Computed values

PBEsol gives tetragonal Cr$_4$BC (I422) a volume of 8.9 Å^3/atom.
DD-RSH-CAM predicts that Si substituting for Bi in KLi6BiO6 (R-3m) (1 in 4) has a computed width of the largest electronic gap close to E$_F$ of 2.703 eV, a computed energy gap between occupied and unoccupied states of 1.977 eV, a M$_{tot}$ per cell of 1 μB and a highest spin magnetic moment among all atomic sites of 0.171 μB.
r2SCAN gives LaLuGa2O6 (R32) an electron band mass of 0.44 m_0.
optB86b-vdW gives a neutral Cs vacancy in monoclinic CsNaPtAs$_2$ (C2/c) (simulation box of 30 atoms) a computed width of the largest electronic gap close to E$_F$ of 0.858 eV and a computed energy gap between occupied and unoccupied states of 0.000 eV.
vdW-DF-cx predicts that the (010) surface of NbCoP (Pnma) (5.4 Å film) has an electronic DOS in a window of about ±0.2 eV centered on the Fermi energy of 1.015 states/eV per atom.
PBEsol gives monoclinic CsTl$_2$NbTe$_3$Se (Cm) a computed VBM–CBM gap of 1.15 eV.
r2SCAN gives a (100)-oriented slab of Pd$_4$Au$_4$Ag (thickness ≈ 8 Å, indices referred to the ordered cell) an electronic DOS in a window of about ±0.2 eV centered on the Fermi energy of 0.784 states/eV per atom.
OFR2 gives the (100) surface of V2MoB4 (Immm) (7.5 Å film) (remark: doubtful: it includes the strain energy of another functional's geometry) an E$_{surf}$ of 3.46 J m-2.